Simulation summary

| compound | system | functional | remark | W-Cl bond length in the transition state (breaking bond) [Å] | magnitude of the TS imaginary frequency with the slab atoms held fixed [cm⁻¹] | Q$_{ads}$^TS (Bader, net) [e] | ZPE difference between transition state and initial state [eV] |
|---|---|---|---|---|---|---|---|
| elementary step WCl$_5$* → WCl$_4$* + Cl* on the Si termination of tetragonal WSi$_2$(112) at 18.5 nm⁻² W precoverage | cell cross-section 1.24 nm^2 | rev-vdW-DF2 | the layer is metastable; the saddle is mainly another motion than the bond's breaking; further bonds break past the saddle | 2.67 | 63 | -1.88 | -0.02 |